Computed values

When Al3 Ga2 Ni1 Y3 (space group No. 189) is calculated with r²SCAN, the magnitude of CQ(Al) is 5.16 MHz and the highest zero-field quadrupole resonance frequency of the Al nuclei is 1.53 MHz. When Cr3 O16 P4 (space group No. 66) is calculated with r2SCAN+U+rVV10, the average Bader charge of Cr is 2.09 e, the average Bader charge of P is 3.87 e and the average Bader charge of O is -1.36 e. When Ge1 Ni2 Sc2 (space group No. 71) is calculated with r²SCAN, the magnitude of CQ(Ni) is 21.1 MHz, the highest zero-field quadrupole resonance frequency of the Ni nuclei is 10.6 MHz, the electric field gradient (EFG) Vzz at germanium nuclei is 5.55 ×10²¹ V/m², the EFG asymmetry parameter η at the Ge site is 0.79, the magnitude of CQ(Ge) is 26.3 MHz and the highest zero-field quadrupole resonance frequency of the Ge nuclei is 4.15 MHz. When Am3 Nb1 O7 (space group No. 2) is calculated with r²SCAN, the E_f is -3.22 eV per atom. When barium hexafluorophosphate (space group No. 115) is calculated with r2SCAN+rVV10, the DOS effective mass md* of the conduction band is 0.64 m0, the conduction band effective density of states Nc at 300 K is 1.3e+19 per cm³, the gap to the next-higher conduction band is 0.82 eV, the effective hole mass is 13 m0, the hole DOS mass mdh is 19 m0 and the effective density of states in the valence band at 300 K is 2e+21 per cm³. When tellurium(VI) oxide (space group No. 182) is calculated with r2SCAN shifted to the HSE06 gap, the refractive index extrapolated to infinite wavelength is 2.13, the electronic dielectric constant is 4.54, the refractive index at 589 nm is 2.34, the Δn (long-wavelength limit) is 0.019, the Δn at 589 nm is 0.053 and the direct absorption edge (α = 1 μm⁻¹) is 2.16 eV. We ran r²SCAN on Nb2 S4 Sr1 (space group No. 57) and found that its incompressibility is 83 GPa. When Cu3Au-type Ni₃Pt is calculated with HSE, the calculated band gap is 0.00 eV. We ran r2SCAN+rVV10 on Ir1 Nb2 S6 (space group No. 12) and found that its wavelength of the dip in reflectivity is 670 nm and its dip reflectance is 30 %. We ran r²SCAN on KOsSbO6 (space group Imma) and found that its DOS at EF with SOC is 0.35 per eV per atom. We ran r²SCAN on Al1 C2 S1 V4 (space group No. 187) and found that its mean imaginary part of the interband dielectric function from 800 to 2500 nm is 38. When Ca2 Ga4 Ni1 Pd3 (space group No. 115) is calculated with r²SCAN, the average volume of calcium atoms by Bader partitioning is 13.8 Å^3, the average volume of nickel atoms by Bader partitioning is 16.6 Å^3, the average volume of palladium atoms by Bader partitioning is 23.3 Å^3 and the average volume of gallium atoms by Bader partitioning is 17.0 Å^3. We ran r²SCAN on Ca1 O4 Rb2 Sn1 (space group No. 82) and found that its V/N is 20.4 Å^3/atom. When In1 Mg1 Y1 (space group No. 194) is calculated with r²SCAN, the ε2 at 3 eV excluding the intraband (Drude) term is 15 and the ε2 at 5 eV excluding the intraband (Drude) term is 6.1. When Co3 Fe3 Ni2 (space group No. 71) is calculated with r²SCAN, the electric field gradient (EFG) Vzz at nickel nuclei is 1.37 ×10²¹ V/m², the EFG asymmetry parameter η at the Ni site is 0.22, the magnitude of CQ(Ni) is 5.35 MHz and the highest zero-field quadrupole resonance frequency of the Ni nuclei is 2.70 MHz. When C₈H₁₂NO₅PS₂ (space group No. 11) is calculated with r2SCAN+rVV10, the 2p orbital population per O atom (occupied states) is 4.7, the occupied O 2p band center relative to the valence band maximum is -3.73 eV, the 2p orbital population per N atom (occupied states) is 4.3, the occupied N 2p band center relative to the valence band maximum is -4.62 eV, the 3p orbital population per S atom (occupied states) is 3.1 and the occupied S 3p band center relative to the valence band maximum is -2.18 eV. When Bi1 Ga2 Te4 (space group No. 87) is calculated with HSE, the maximum absolute site-projected moment within Bi spheres is 0.43 Bohr magnetons. When B7 Fe1 Tb3 (space group No. 63) is calculated with r²SCAN, the E_f is -0.59 eV per atom. When Sr2GeS4 (space group Ama2) is calculated with r2SCAN+rVV10, the V/N is 25.4 Å^3/atom. When Ga4 In3 Zn2 (space group No. 12) is calculated with r²SCAN, the ε2 at 3 eV excluding the intraband (Drude) term is 7.1 and the ε2 at 5 eV excluding the intraband (Drude) term is 1.7. When Al1 Ca2 Rh2 (space group No. 71) is calculated with r²SCAN, the wavelength of the dip in reflectivity is 430 nm and the dip reflectance is 44 %. When Ga3 Y2 Zn2 (space group No. 63) is calculated with r²SCAN, the bare intraband plasma frequency ħω_p is 3.15 eV, the minimum unscreened ħω_p over polarizations is 2.36 eV, the lowest plasmon energy ħω_pl is 13.96 eV, the fraction of incident sunlight absorbed by an opaque specimen is 44 %, the visible light transmittance of a 10 nm film is 16 % and the spectral width of the indefinite-permittivity range is 0.00 eV. When Na6CaO4 (space group P63mc) is calculated with r2SCAN+SOC, the magnitude of the valence-band spin splitting is 0.00 meV and the CB spin splitting is 0.00 meV. We ran r²SCAN on Mg11 Sr1 Zn1 (space group No. 12) and found that its average volume of strontium atoms by Bader partitioning is 22.7 Å^3, its average volume of magnesium atoms by Bader partitioning is 17.7 Å^3 and its average volume of zinc atoms by Bader partitioning is 59.0 Å^3.